Calculated properties

According to HSE06 on r²SCAN+rVV10 geometries, a 4-layer stack of WS2 in AbA CaC AbA BcB stacking (sites lettered from the bottom, anions in capitals) (remark: not checked against measurements) has a valence band maximum relative to the vacuum above (at Γ) of -5.612 eV, a share of the valence band maximum on layer 1 from the bottom of 8 %, a share of the valence band maximum on layer 2 from the bottom of 33 %, a share of the valence band maximum on layer 3 from the bottom of 44 %, a share of the valence band maximum on layer 4 from the bottom of 15 % and a conduction band minimum relative to the vacuum above (at K) of -3.902 eV.